Task: estimate the r2SCAN+rVV10 result for amorphous Al54Si46 oxynitride with 49% N (remark: a learned potential made the glass).
Answer: harmonic c_V at 500 K 0.985 kJ/(kg K) and harmonic c_V at 600 K 1.05 kJ/(kg K)

Q: What does r2SCAN+rVV10 give for amorphous 67.9ZrO2-19.1Ta2O5-4.3Nb2O5-8.6TiO2 (mol%) (remark: a learned potential made the glass)?
A: The mass per unit volume is 6.17 g cm⁻³.

Q: What does r2SCAN+rVV10 give for amorphous 62.4SiO2-17.6La2O3-20HfO2 (mol%) (remark: a learned potential made the glass)?
A: The harmonic c_V at 500 K is 0.514 kJ/(kg K) and the harmonic c_V at 600 K is 0.539 kJ/(kg K).

Task: estimate the DFT-r2SCAN result for amorphous 65.5ZrO2-15.8Y2O3-13.3MgO-5.5Nb2O5 (mol%) (remark: a learned potential made the glass).
Answer: static dielectric constant 24.325